Simulation summary

MS0 gives Ti<sub>5</sub>Ta (#191) an average volume per atom of 17 Å³ per atom.